Calculated properties

orthorhombic InMg₂Ca₈ (space group No. 44) was studied in r2SCAN, where its V/N equals 36.1 Å^3/atom.

Within r2SCAN, monoclinic PtSr₃Ge₃ (space group No. 12) is found to have a D(E_F) with spin-orbit interaction of 0.34 per eV per atom.

orthorhombic FeTlBr₃ (space group No. 62) was studied in r2SCAN+U+rVV10, where its bulk elastic modulus equals 28 GPa.

orthorhombic PtCo₂ (space group No. 71) was studied in HSE06, where its calculated E_g equals 0.00 eV.

Within r2SCAN, orthorhombic Al₂La₃Ba (space group No. 26) is found to have a volume-normalised absorption cross-section of a small spherical particle in water over 400–700 nm of 18 μm²/μm³ and a volume-normalised absorption cross-section of a small spherical particle in water over 700–1350 nm of 4.6 μm²/μm³.

Within r2SCAN, hexagonal rubidium calcium carbonate fluoride (space group No. 189) is found to have an electron band mass of 0.61 m0.

monoclinic KFr₅H₆ (space group No. 12) was studied in HSE06, where its calculated E_g equals 2.87 eV.

tetragonal Ga₂Zn₂Ba (space group No. 129) was studied in r2SCAN, where its Ga 4p electron count per atom (filled states) equals 3.0 and its centroid of the occupied Ga 4p PDOS (E_F = 0) equals -2.19 eV.